Calculated properties

Calculations on thermal ALD of Rh on Rh(100) from RhCp(CO)2, then O3 (doses: 10 Pa for 2 s then 100 Pa for 10 s, with 5 s purges) with a mean-field microkinetic model on r2SCAN+rVV10//rev-vdW-DF2 (worse than guessing on published processes) (remark: this model missed its lab check; the precursor already loosens a ligand as it lands; the model has no sink for the precursor's carbon, so any that stays limits growth; saturation is unsure, as dense layers rebuild the surface; self-limited growth) yield a net per-cycle Rh growth at 200 °C of 4.8 atoms/nm², a net per-cycle Rh growth at 300 °C of 3.7 atoms/nm² and a net per-cycle Rh growth at 400 °C of 3.5 atoms/nm².

With DD-RSH-CAM, we obtain for Ca on Al's site in MgAl2O4 spinel (space group Fd-3m) a nearest-neighbour distance d_NN of Ca (neighbour: O), charge +1 of 2.13 Å, an off-center distance of the Ca dopant, charge state +1 of 0.04 Å, a nearest-neighbour distance d_NN of Ca (neighbour: O), charge 0 of 2.14 Å, an off-center distance of the Ca dopant, charge state 0 of 0.04 Å, a nearest-neighbour distance d_NN of Ca (neighbour: O), charge -1 of 2.19 Å and an off-center distance of the Ca dopant, charge state -1 of 0.00 Å.